First-principles data

compound, case, functional, remark, result
"hydroxylated monoclinic HfO2(-111), with 2.3 terminal OH, 2.3 bridging OH and 2.3 H2O per nm²", "C atom (in C8H26N4Zr; bonded to 3 H and N; one of 8 alike) of reacted Zr(NMe2)4 (turned into C8H26N4Zr (with H2 from the slab, on O)), coverage 0.76 per nm²", r²SCAN ΔSCF on r²SCAN+rVV10 geometries, not checked against measurements; other products may be lower, "C 1s core-level shift (CLS) vs. gas-phase Zr(NMe2)4 C bonded to 3 H and N, mean of 8 alike atoms 0.21 eV; initial-state part of the C 1s shift (relative to C bonded to 3 H and N in gaseous Zr(NMe2)4, a mean over 8 such atoms) 1.16 eV; final-state (screening) component of the C 1s core-level shift relative to C bonded to 3 H and one N neighbour in gaseous tetrakis(dimethylamido)zirconium, averaged over 8 such atoms -0.95 eV"
α-cristobalite SiO2(101) surface with 4.9 single silanol groups per nm², "C atom (in C4H13N2Si; bonded to 3 H and N; one of 4 alike) of the adsorbed product of the step O-H* + SiH(NMe2)3 → O-SiH(NMe2)2* + HNMe2, surface coverage 0.61 nm⁻²", r²SCAN ΔSCF on r²SCAN+rVV10 geometries, not checked against measurements; the product may have lower forms, C 1s core-electron binding energy shift (ΔCEBE) from C attached to 3 H and one N in gaseous (Me2N)3SiH 0.08 eV
β-Si3N4(0001) with 6.0 NH2 and 6.0 NH per nm², "C atom (in a molecule with no bond to the surface; bonded to 2 H and 2 C; one of 2 alike) of intact adsorbed BuOH, coverage 0.67 per nm²", HSE06 ΔSCF on r²SCAN+rVV10 geometries, not checked against measurements, "core-level C 1s binding-energy shift (relative to C bonded to 2 H and 2 C in gaseous BuOH, a mean over 2 such atoms) -1.22 eV"
pristine Mo(110), "C atom (bonded to H, 2 C and Ru, and to Mo of the surface) of intact adsorbed Ru(EtCp)2, surface coverage 0.89 nm⁻²", RPBE ΔSCF on r²SCAN+rVV10 geometries, "not checked against measurements; partly dissociated, with a bond stretched by over 18%", "EB(C 1s) + Φ(adsorbate-free surface) − EB(C 1s of C bonded to H, 2 C and Ru in gaseous Ru(EtCp)2, heavy neighbors at 1.43, 1.43 and 2.18 Å) -1.11 eV"
hydroxylated α-Al2O3(0001) surface with 15.3 bridging OH groups per nm², "C atom (in a molecule with no bond to the surface; bonded to H, 2 C and Ru; one of 8 alike) of intact adsorbed Ru(EtCp)2, surface coverage 0.73 nm⁻²", r²SCAN ΔSCF on r²SCAN+rVV10 geometries, not checked against measurements, "core-level C 1s binding-energy shift (relative to C bonded to H, 2 C and Ru in gaseous Ru(EtCp)2, a mean over 8 such atoms) -0.94 eV; initial-state part of the C 1s shift (relative to C bonded to H, 2 C and Ru in gaseous Ru(EtCp)2, a mean over 8 such atoms) -0.20 eV; final-state (screening) part of the C 1s shift (relative to C bonded to H, 2 C and Ru in gaseous Ru(EtCp)2, a mean over 8 such atoms) -0.74 eV"